DFT results

TeCl3 (Cm)
functional: r2SCAN+D3(BJ)
lowest zone-center optical phonon frequency (negative if imaginary): 42.95 cm⁻¹

LaZrZnCd (I4/mmm)
functional: hybrid DFT (HSE06)
lowest zone-center optical phonon frequency (negative if imaginary): 48.11 cm⁻¹